Ni₇CaSr₂B₂ (C2/m), Pt-for-Ni substitution (Pt_Ni) (6-fold site), substitution level 1/21 | HSE06 (remark: doubtful: it includes the strain energy of another functional's geometry) | ΔE_sub -2.0 eV
Ni3CuSn3 (Cm) | MACE-MPA-0 (machine-learned potential) (remark: without LO-TO splitting) | ω_max(Γ) 246 cm⁻¹
GaSr₄Si₃ (Pmm2), Sn-for-Ga substitution (Sn_Ga), substitution level 1/4 | PET-OMat-S (machine-learned potential) | ΔE_sub -0.4 eV
Ta₂HfC₂ (Immm), neutral Ta on the Hf site (Ta_Hf), 35-atom simulation cell | r²SCAN+SOC | N(E) within ~0.4 eV of EF 0.305 states/eV per atom